Calculated properties

With r2SCAN, we obtain for TlScTe2 [#140] an electronic part of the relative permittivity (ε_el) of 9.75.
With HSE06, we obtain for LaBiAl2O6 [#146] an electronic part of the relative permittivity (ε_el) of 4.78, a lowest optical phonon frequency at Γ of 77 cm-1 and a highest Γ-point phonon frequency including LO–TO splitting of 765 cm-1.
With r2SCAN, we obtain for HgSbS3 [#2] an electronic part of the relative permittivity (ε_el) of 9.34.